Computed values

## trigonal AlO9Sr3Ti2 (P-3m1, trigonal)
r²SCAN results
C11: 332 GPa
C12: 107 GPa
C13: 102 GPa
C33: 337 GPa
C44: 108 GPa
C14: 6.5 GPa

## triclinic C6H4BaN2O5 (P-1, triclinic)
r2SCAN with spin–orbit coupling results
valence-band spin splitting: 0.00 meV
valence-band spin-splitting coefficient α: 0.00 eV Å
magnitude of the conduction-band spin splitting: 0.00 meV
conduction-band spin-splitting coefficient α: 0.00 eV Å

## half-Heusler MgAuSn (F-43m)
r²SCAN results
electronic density of states at the Fermi level N(EF): 0.33 per eV per atom

## rhombohedral In2MgSr4 (R-3m, rhombohedral)
r²SCAN results
average volume per atom: 38.2 Å^3/atom